We ran r2SCAN on ZrHg3 [Pm-3m] (r2SCAN structure) (remark: the lattice has imaginary phonons at 295 K in one or more functionals) and found that its ballistic-limit conductance per cross-sectional area, current crossing the (001) plane is 0.616 ×10¹⁵ S/m², its ballistic-limit conductance per cross-sectional area, current crossing the (110) plane is 0.654 ×10¹⁵ S/m² and its ballistic-limit conductance per cross-sectional area, current crossing the (111) plane is 0.663 ×10¹⁵ S/m². When hexagonal VSi₂ is calculated with LAK (remark: not checked against measurements), the ballistic-limit conductance per cross-sectional area, current crossing the (0001) plane is 0.392 ×10¹⁵ S/m², the ballistic-limit conductance per cross-sectional area, current crossing the (101̄0) plane is 0.395 ×10¹⁵ S/m², the ballistic-limit conductance per cross-sectional area, current crossing the (112̄0) plane is 0.399 ×10¹⁵ S/m², the ballistic-limit conductance per cross-sectional area, current crossing the (101̄1) plane is 0.427 ×10¹⁵ S/m² and the orientation-averaged ballistic conductance per unit area is 0.417 ×10¹⁵ S/m². When Cu₂GeS₃ [Imm2, No. 44] (crystal structure from r2SCAN, cell edges a, c, b in order of increasing length) is calculated with r2SCAN (remark: its Fermi surface is small, so slight doping could change this greatly; it has a gap, or nearly one, in some functional, so may be no metal), the ballistic-limit conductance per cross-sectional area, current crossing the (111) plane is 0.0145 ×10¹⁵ S/m². We ran HSE06 on SrZn₂Ge₂ [I4/mmm, No. 139] (r2SCAN-relaxed structure) and found that its ballistic-limit conductance per cross-sectional area, current crossing the (001) plane is 0.191 ×10¹⁵ S/m², its ballistic-limit conductance per cross-sectional area, current crossing the (100) plane is 0.243 ×10¹⁵ S/m², its ballistic-limit conductance per cross-sectional area, current crossing the (110) plane is 0.238 ×10¹⁵ S/m², its ballistic-limit conductance per cross-sectional area, current crossing the (101) plane is 0.240 ×10¹⁵ S/m² and its ballistic-limit conductance per cross-sectional area, current crossing the (111) plane is 0.237 ×10¹⁵ S/m². When CaAg₂ [Imma, No. 74] (crystal structure from r²SCAN, cell edges a, b, c in order of increasing length) is calculated with r2SCAN with spin–orbit coupling, the ballistic-limit conductance per cross-sectional area, current crossing the (001) plane is 0.472 ×10¹⁵ S/m², the ballistic-limit conductance per cross-sectional area, current crossing the (100) plane is 0.543 ×10¹⁵ S/m², the ballistic-limit conductance per cross-sectional area, current crossing the (010) plane is 0.410 ×10¹⁵ S/m², the ballistic-limit conductance per cross-sectional area, current crossing the (110) plane is 0.538 ×10¹⁵ S/m², the ballistic-limit conductance per cross-sectional area, current crossing the (101) plane is 0.537 ×10¹⁵ S/m² and the ballistic-limit conductance per cross-sectional area, current crossing the (011) plane is 0.440 ×10¹⁵ S/m². We ran HSE06 on LaNiGa₂ [Cmmm, No. 65] (crystal structure from r2SCAN, cell edges a, c, b in order of increasing length) and found that its ballistic-limit conductance per cross-sectional area, current crossing the (001) plane is 0.691 ×10¹⁵ S/m², its ballistic-limit conductance per cross-sectional area, current crossing the (100) plane is 0.625 ×10¹⁵ S/m², its ballistic-limit conductance per cross-sectional area, current crossing the (010) plane is 0.235 ×10¹⁵ S/m², its ballistic-limit conductance per cross-sectional area, current crossing the (110) plane is 0.612 ×10¹⁵ S/m², its ballistic-limit conductance per cross-sectional area, current crossing the (101) plane is 0.682 ×10¹⁵ S/m² and its ballistic-limit conductance per cross-sectional area, current crossing the (011) plane is 0.676 ×10¹⁵ S/m². We ran PBEsol on Cu₂HfIn [Fm3̄m, No. 225] (r2SCAN-relaxed structure) and found that its ballistic-limit conductance per cross-sectional area, current crossing the (001) plane is 0.567 ×10¹⁵ S/m², its ballistic-limit conductance per cross-sectional area, current crossing the (110) plane is 0.600 ×10¹⁵ S/m² and its ballistic-limit conductance per cross-sectional area, current crossing the (111) plane is 0.636 ×10¹⁵ S/m². We ran PBEsol on Au₂TiAl [Fm3̄m, No. 225] (r2SCAN-relaxed structure) (remark: the lattice has imaginary phonons at 295 K in one or more functionals) and found that its ballistic-limit conductance per cross-sectional area, current crossing the (001) plane is 0.582 ×10¹⁵ S/m², its ballistic-limit conductance per cross-sectional area, current crossing the (110) plane is 0.602 ×10¹⁵ S/m² and its ballistic-limit conductance per cross-sectional area, current crossing the (111) plane is 0.635 ×10¹⁵ S/m².